C2 Ta2 W1 Zr1 (P3m1, #156) | MACE-MPA-0 (machine-learned potential) | c<sub>44</sub> 51.48 GPa | Poisson's ratio ν<sub>H</sub> in the Hill approximation 0.336 | longitudinal sound velocity v<sub>l</sub> (polycrystalline) 4.924 km s⁻¹ | isotropic aggregate V<sub>S</sub> 2.448 km s⁻¹ | Debye temperature Θ<sub>D</sub> from the average sound velocity 339.0 K
Cd1 Ga1 Sn2 (P4/mmm, #123) | DFT-PBEsol | c<sub>44</sub> 7.18 GPa | unscreened plasma energy averaged over polarisation directions 9.806 eV | Drude plasma frequency for light polarized in the basal plane 10.43 eV | Drude plasma frequency for light polarized along c 8.425 eV | mean ρ<sub>0</sub> × λ over crystal directions 7.316 10⁻¹⁶ Ω m² | bulk resistivity × MFP, basal plane 6.453 10⁻¹⁶ Ω m²
C2 In1 Pd1 Ti4 (P-6m2, #187) | PET-OMAD-S (machine-learned potential) | c<sub>44</sub> 49.35 GPa | Poisson's ratio ν<sub>H</sub> in the Hill approximation 0.292 | longitudinal sound velocity v<sub>l</sub> (polycrystalline) 6.041 km s⁻¹ | isotropic aggregate V<sub>S</sub> 3.274 km s⁻¹ | Debye temperature Θ<sub>D</sub> from the average sound velocity 454.6 K
Cd1 Mg1 Se4 Zn2 (I-42m, #121) | MACE-MPA-0+D3(BJ) (machine-learned potential) | c<sub>44</sub> 26.88 GPa | Poisson's ratio ν<sub>H</sub> in the Hill approximation 0.347 | longitudinal sound velocity v<sub>l</sub> (polycrystalline) 4.042 km s⁻¹ | isotropic aggregate V<sub>S</sub> 1.958 km s⁻¹ | Debye temperature Θ<sub>D</sub> from the average sound velocity 224.1 K
Co1 Ni1 Sn4 (P4/mmm, #123) | SevenNet-0 (machine-learned potential) | c<sub>44</sub> 16.59 GPa | Poisson's ratio ν<sub>H</sub> in the Hill approximation 0.388 | longitudinal sound velocity v<sub>l</sub> (polycrystalline) 3.772 km s⁻¹ | isotropic aggregate V<sub>S</sub> 1.611 km s⁻¹ | Debye temperature Θ<sub>D</sub> from the average sound velocity 198.2 K
Pb4Ge3Sn (P3m1) | MACE-MPA-0 (machine-learned potential) | c<sub>44</sub> 5.03 GPa | Poisson's ratio ν<sub>H</sub> in the Hill approximation 0.412 | longitudinal sound velocity v<sub>l</sub> (polycrystalline) 2.398 km s⁻¹ | isotropic aggregate V<sub>S</sub> 0.929 km s⁻¹ | Debye temperature Θ<sub>D</sub> from the average sound velocity 97.11 K
C1 Mg1 Ni2 Ru1 (P4/mmm, #123) | PET-OMat-S (machine-learned potential) | c<sub>44</sub> 90.13 GPa | Poisson's ratio ν<sub>H</sub> in the Hill approximation 0.277 | longitudinal sound velocity v<sub>l</sub> (polycrystalline) 6.614 km s⁻¹ | isotropic aggregate V<sub>S</sub> 3.676 km s⁻¹ | Debye temperature Θ<sub>D</sub> from the average sound velocity 535.8 K
ordered InP<sub>0.4</sub>As<sub>0.6</sub> (I-4m2, #119) | GFN1-xTB (tight binding) | c<sub>44</sub> 22.15 GPa | Poisson's ratio ν<sub>H</sub> in the Hill approximation 0.364 | H<sub>V</sub> (empirical estimate) 2.645 GPa | longitudinal sound velocity v<sub>l</sub> (polycrystalline) 3.964 km s⁻¹ | isotropic aggregate V<sub>S</sub> 1.834 km s⁻¹ | Debye temperature Θ<sub>D</sub> from the average sound velocity 203.9 K
LaFe2Si (R-3m) | hybrid DFT (HSE06) (remark: doubtful) | c<sub>44</sub> 8.51 GPa | Poisson's ratio ν<sub>H</sub> in the Hill approximation 0.342 | longitudinal sound velocity v<sub>l</sub> (polycrystalline) 4.339 km s⁻¹ | isotropic aggregate V<sub>S</sub> 2.127 km s⁻¹ | Debye temperature Θ<sub>D</sub> from the average sound velocity 262.2 K
In2GeS (R-3m) | PET-MAD-S 1.6 (machine-learned potential) | c<sub>44</sub> 23.26 GPa | Poisson's ratio ν<sub>H</sub> in the Hill approximation 0.342 | longitudinal sound velocity v<sub>l</sub> (polycrystalline) 3.787 km s⁻¹ | isotropic aggregate V<sub>S</sub> 1.857 km s⁻¹ | Debye temperature Θ<sub>D</sub> from the average sound velocity 220.0 K
Cu1 Ga3 P2 Te2 (P-4m2, #115) | MACE-MPA-0 (machine-learned potential) | c<sub>44</sub> 36.14 GPa | Poisson's ratio ν<sub>H</sub> in the Hill approximation 0.297 | longitudinal sound velocity v<sub>l</sub> (polycrystalline) 4.430 km s⁻¹ | isotropic aggregate V<sub>S</sub> 2.379 km s⁻¹ | Debye temperature Θ<sub>D</sub> from the average sound velocity 272.9 K
Ti2AuNi3Al2 (P-4m2) | MACE-MPA-0 (machine-learned potential) | c<sub>44</sub> 84.56 GPa | Poisson's ratio ν<sub>H</sub> in the Hill approximation 0.364 | longitudinal sound velocity v<sub>l</sub> (polycrystalline) 5.223 km s⁻¹ | isotropic aggregate V<sub>S</sub> 2.416 km s⁻¹ | Debye temperature Θ<sub>D</sub> from the average sound velocity 338.6 K
Bi1 O1 Te1 (I4/mmm, #139) | PET-OMAD-S (machine-learned potential) | c<sub>44</sub> 2.72 GPa | Poisson's ratio ν<sub>H</sub> in the Hill approximation 0.404
Ca2PtH4 (I4/mmm) | PET-OMat-S (machine-learned potential) | c<sub>44</sub> 25.81 GPa | Poisson's ratio ν<sub>H</sub> in the Hill approximation 0.240 | longitudinal sound velocity v<sub>l</sub> (polycrystalline) 4.212 km s⁻¹ | isotropic aggregate V<sub>S</sub> 2.464 km s⁻¹ | Debye temperature Θ<sub>D</sub> from the average sound velocity 351.4 K
Ba1 La2 Zn3 (P4/mmm, #123) | PET-MAD-S 1.6 (machine-learned potential) | c<sub>44</sub> 20.03 GPa | Poisson's ratio ν<sub>H</sub> in the Hill approximation 0.316 | longitudinal sound velocity v<sub>l</sub> (polycrystalline) 3.103 km s⁻¹ | isotropic aggregate V<sub>S</sub> 1.610 km s⁻¹ | Debye temperature Θ<sub>D</sub> from the average sound velocity 175.8 K
C1 N5 Ti4 V2 (P3m1, #156) | PET-OMAD-S (machine-learned potential) | c<sub>44</sub> 105.3 GPa | Poisson's ratio ν<sub>H</sub> in the Hill approximation 0.266 | longitudinal sound velocity v<sub>l</sub> (polycrystalline) 9.033 km s⁻¹ | isotropic aggregate V<sub>S</sub> 5.101 km s⁻¹ | Debye temperature Θ<sub>D</sub> from the average sound velocity 811.5 K
S1 Se2 Sn4 Te1 (R3m, #160) | PET-MAD-S 1.6 (machine-learned potential) | c<sub>44</sub> 22.51 GPa | Poisson's ratio ν<sub>H</sub> in the Hill approximation 0.270 | longitudinal sound velocity v<sub>l</sub> (polycrystalline) 2.927 km s⁻¹ | isotropic aggregate V<sub>S</sub> 1.644 km s⁻¹ | Debye temperature Θ<sub>D</sub> from the average sound velocity 178.4 K
Al1 Mn1 Os1 (P4/nmm, #129) | MACE-MPA-0 (machine-learned potential) | c<sub>44</sub> 144.8 GPa | Poisson's ratio ν<sub>H</sub> in the Hill approximation 0.276 | longitudinal sound velocity v<sub>l</sub> (polycrystalline) 5.589 km s⁻¹ | isotropic aggregate V<sub>S</sub> 3.109 km s⁻¹ | Debye temperature Θ<sub>D</sub> from the average sound velocity 439.7 K
Ag1 Cs1 O2 Rb4 Te1 (P4/mmm, #123) | MACE-MPA-0 (machine-learned potential) | c<sub>44</sub> 5.65 GPa | maximum phonon frequency at Γ (simulation cell) 509.6 cm^-1 | excess enthalpy over a mechanical mixture of P4/mmm Cs<sub>5</sub>AgO<sub>2</sub>Te and P4/mmm Rb<sub>5</sub>AgO<sub>2</sub>Te -0.290 meV atom⁻¹ | Poisson's ratio ν<sub>H</sub> in the Hill approximation 0.299 | longitudinal sound velocity v<sub>l</sub> (polycrystalline) 2.809 km s⁻¹ | isotropic aggregate V<sub>S</sub> 1.505 km s⁻¹
AuAgCu2 (P4/mmm) | PET-OMAD-S (machine-learned potential) | c<sub>44</sub> 71.33 GPa | Poisson's ratio ν<sub>H</sub> in the Hill approximation 0.372 | longitudinal sound velocity v<sub>l</sub> (polycrystalline) 3.928 km s⁻¹ | isotropic aggregate V<sub>S</sub> 1.774 km s⁻¹ | Debye temperature Θ<sub>D</sub> from the average sound velocity 246.6 K
Ba1 N2 Sr1 Zn1 (I4mm, #107) | PET-OMat-S (machine-learned potential) | c<sub>44</sub> 20.04 GPa | Poisson's ratio ν<sub>H</sub> in the Hill approximation 0.279 | longitudinal sound velocity v<sub>l</sub> (polycrystalline) 4.427 km s⁻¹ | isotropic aggregate V<sub>S</sub> 2.452 km s⁻¹ | Debye temperature Θ<sub>D</sub> from the average sound velocity 292.7 K
Cu3 Pt4 (R3, #146) | SevenNet-0 (machine-learned potential) | c<sub>44</sub> 33.22 GPa | Poisson's ratio ν<sub>H</sub> in the Hill approximation 0.402 | longitudinal sound velocity v<sub>l</sub> (polycrystalline) 3.802 km s⁻¹ | isotropic aggregate V<sub>S</sub> 1.541 km s⁻¹ | Debye temperature Θ<sub>D</sub> from the average sound velocity 214.8 K
Mo1 O6 Rb1 Se1 (P312, #149) | MACE-MPA-0 (machine-learned potential) | c<sub>44</sub> 7.53 GPa | Poisson's ratio ν<sub>H</sub> in the Hill approximation 0.323 | longitudinal sound velocity v<sub>l</sub> (polycrystalline) 3.969 km s⁻¹ | isotropic aggregate V<sub>S</sub> 2.028 km s⁻¹ | Debye temperature Θ<sub>D</sub> from the average sound velocity 263.1 K
Sc3Y2GaN6 (P3m1) | PET-MAD-S 1.6 (machine-learned potential) | c<sub>44</sub> 115.6 GPa | Poisson's ratio ν<sub>H</sub> in the Hill approximation 0.312 | longitudinal sound velocity v<sub>l</sub> (polycrystalline) 7.008 km s⁻¹ | isotropic aggregate V<sub>S</sub> 3.667 km s⁻¹ | Debye temperature Θ<sub>D</sub> from the average sound velocity 501.8 K